Calculations on an Al atom occupying a Ga lattice site complexed with a Li atom occupying a Ga lattice site (Al$_\text{Ga}$–Li$_\text{Ga}$) in hexagonal GaN (charge 0, spin 1, about C1 symmetry, nucleus: Ga with 4 N at 1.93 to 1.95 Å, 1.95 Å from the atom with the most spin, the higher in isotropic coupling's size of 2 such) with r2SCAN on HSE06 geometries (remark: the isotropic part lacks core polarization; in a test radical the isotropic part was over 25% off the all-electron value) yield a Fermi contact term for ⁶⁹Ga of -50.9 MHz and an axial hyperfine coupling constant b of ⁶⁹Ga (with A∥ = a + 2b) of 0.82 MHz.
Calculations on a C atom occupying an O lattice site complexed with a S atom occupying an O lattice site (C$_\text{O}$–S$_\text{O}$) in monoclinic Ga$_2$O$_3$ (charge +1, spin 1/2, on the O site with 3 Ga at a mean 1.91 Å and the O site with 3 Ga at a mean 1.91 Å, about C1 symmetry, nucleus: Ga with 3 O at 1.80 to 1.82 Å and 1 S at 2.23 Å, 3.14 Å from the atom with the most spin) with r2SCAN on HSE06 geometries (remark: this charge is never the stable one; the isotropic part lacks core polarization; in a test radical the isotropic part was over 25% off the all-electron value) yield a Fermi contact term for ⁶⁹Ga of 37.1 MHz and an axial hyperfine coupling constant b of ⁶⁹Ga (with A∥ = a + 2b) of 3.34 MHz.